transition-state theory on r2SCAN+rVV10 run on amorphous HfO2 with 6.7×10¹⁴ OH/cm², reaction O-[C4H12NSi]* + Hf(OtBu)4 → O-Hf(OtBu)3* + [C4H12NSi]OtBu (Hf(OtBu)4 = tetrakis(tert-butoxo)hafnium) at a full inhibitor layer of bis(dimethylamino)dimethylsilane (bound by SiMe2(NMe2)2 + H* → SiC4H12N* + C2H7N; 1.7 per nm²), 1.19 nm² surface unit cell, gas-phase pressure of 10 Pa (remark: not checked against measurements; crowded by its periodic images; from a constrained structure, not a true saddle; one patch of a glass that a learned potential made; with estimated vibrations) finished: log10 of the frequency factor for reaction of the adsorbed molecule in s⁻¹ at 250 °C = 12.7, log10 of the forward rate constant from the adsorbed state (s⁻¹) at 250 °C = -10.3
transition-state theory on r2SCAN+rVV10 run on pristine Cu(110), reaction SiMe3(NMe2) → SiMe3* + NMe2* (SiMe3(NMe2) = (dimethylamino)trimethylsilane), 1.08 nm² surface unit cell, gas-phase pressure of 10 Pa (remark: this method missed its lab check on sticking probabilities; a lower path may exist; with estimated vibrations) finished: log10 of the frequency factor for reaction of the adsorbed molecule in s⁻¹ at 250 °C = 12.0, log10 of the forward rate constant from the adsorbed state (s⁻¹) at 250 °C = -1.6
transition-state theory on r2SCAN+rVV10 run on SiO2(101) (α-cristobalite, 4.9 Si-H/nm²), reaction Si-H* + SiMe3(NMe2) → Si-SiMe3* + HNMe2 (SiMe3(NMe2) = (dimethylamino)trimethylsilane), 1.63 nm² surface unit cell, gas-phase pressure of 10 Pa (remark: this method missed its lab check on sticking probabilities; with estimated vibrations) finished: log10 of the frequency factor for reaction of the adsorbed molecule in s⁻¹ at 250 °C = 10.1, log10 of the forward rate constant from the adsorbed state (s⁻¹) at 250 °C = -9.2
transition-state theory on r2SCAN+rVV10 run on pristine Ru(0001), reaction HfCp(NMe2)3 → Hf(C5H5)(NMe2)2* + NMe2* (HfCp(NMe2)3 = (cyclopentadienyl)tris(dimethylamido)hafnium) at a full inhibitor layer of acetic acid (bound by AcOH → C2H3O2* + ½ H2; 7.6 per nm²), less one molecule per cell,, 1.57 nm² surface unit cell, gas-phase pressure of 10 Pa (remark: not checked against measurements; from a constrained structure, not a true saddle; with estimated vibrations) finished: log10 of the frequency factor for reaction of the adsorbed molecule in s⁻¹ at 250 °C = 8.4, log10 of the forward rate constant from the adsorbed state (s⁻¹) at 250 °C = -33.1
transition-state theory on r2SCAN+rVV10 run on amorphous Al2O3 with 7.2×10¹⁴ OH/cm², reaction O-H* + WCl5 → O-WCl4* + HCl at a full inhibitor layer of aniline (bound by aniline + OH* → C6H6N* + H2O; 4.5 per nm²), 1.11 nm² surface unit cell, gas-phase pressure of 10 Pa (remark: not checked against measurements; from a constrained structure, not a true saddle; one patch of a glass that a learned potential made; the slab has a lower form; with estimated vibrations) finished: log10 of the frequency factor for reaction of the adsorbed molecule in s⁻¹ at 400 °C = 12.4, log10 of the forward rate constant from the adsorbed state (s⁻¹) at 400 °C = -9.6
transition-state theory on r2SCAN+rVV10 run on pristine W(110), reaction SiMe2(nOct)(NMe2) → SiMe2(nOct)* + NMe2* (SiMe2(nOct)(NMe2) = (dimethylamino)dimethyl(octyl)silane), 1.48 nm² surface unit cell, gas-phase pressure of 10 Pa (remark: this method missed its lab check on sticking probabilities; a lower path may exist; crowded by its periodic images; with estimated vibrations) finished: log10 of the frequency factor for reaction of the adsorbed molecule in s⁻¹ at 250 °C = 12.2, log10 of the forward rate constant from the adsorbed state (s⁻¹) at 250 °C = 6.2
transition-state theory on r2SCAN+rVV10 run on amorphous Si3N4 with 4.3 NH2 and 4.3 NH per 100 Å² of surface, reaction [C2H3O2]* + WF6 → F* + [C2H3O2]WF5 at a full inhibitor layer of acetic acid (bound by AcOH + NH2* → C2H3O2* + NH3; 4.3 per nm²), 1.16 nm² surface unit cell, gas-phase pressure of 10 Pa (remark: not checked against measurements; a higher saddle may lie on the way; from a constrained structure, not a true saddle; its edge-sharing tetrahedra may be unusually reactive; one patch of a glass that a learned potential made; the slab has a lower form; with estimated vibrations) finished: log10 of the frequency factor for reaction of the adsorbed molecule in s⁻¹ at 400 °C = 11.4, log10 of the forward rate constant from the adsorbed state (s⁻¹) at 400 °C = 1.5
transition-state theory on r2SCAN+rVV10 run on TiN (100), bare, reaction SiMe2(nBu)(NMe2) → C8H20NSi* + H* (by C-H scission, with the H going to the surface's N; SiMe2(nBu)(NMe2) = butyl(dimethylamino)dimethylsilane), 1.16 nm² surface unit cell, gas-phase pressure of 10 Pa (remark: this method missed its lab check on sticking probabilities; crowded by its periodic images; with estimated vibrations) finished: log10 of the frequency factor for reaction of the adsorbed molecule in s⁻¹ at 250 °C = 12.3, log10 of the forward rate constant from the adsorbed state (s⁻¹) at 250 °C = 2.5